Computed values

HfS2Se4Sn2 in #156; r2SCAN (remark: doubtful: it includes the strain energy of another functional's geometry); formation energy -0.85 eV per atom
BeS3TeZn3 in #8; PBEsol+D3; mean electron effective mass 0.20 electron masses
AgLa2Mg in #38; PBEsol; volume 27.4 Å³ per atom
TiZn10Zr in #12; PBEsol; longitudinal speed of sound in a polycrystal 4.873 km/s; transverse speed of sound in a polycrystal 2.688 km/s; elastic Debye temperature 363.3 K